Simulation summary

At the r²SCAN level, Ag1 La2 Pd4 Zn3 [P-4m2, No. 115] shows a reflectance at a wavelength of 450 nm of 48 %, a reflectance at a wavelength of 550 nm of 49 %, a reflectance at a wavelength of 633 nm of 62 % and a reflectance at a wavelength of 650 nm of 64 %.
According to r²SCAN, L10 FePd has a reflectance at a wavelength of 450 nm of 56 %, a reflectance at a wavelength of 550 nm of 59 %, a reflectance at a wavelength of 633 nm of 63 % and a reflectance at a wavelength of 650 nm of 63 %.
At the r²SCAN level, Ta1 Ti2 [P6/mmm, No. 191] shows a reflectance at a wavelength of 450 nm of 55 %, a reflectance at a wavelength of 550 nm of 59 %, a reflectance at a wavelength of 633 nm of 61 % and a reflectance at a wavelength of 650 nm of 60 %.
At the r²SCAN level, MgAu8In2 [Immm] shows a reflectance at a wavelength of 450 nm of 62 %, a reflectance at a wavelength of 550 nm of 72 %, a reflectance at a wavelength of 633 nm of 79 % and a reflectance at a wavelength of 650 nm of 80 %.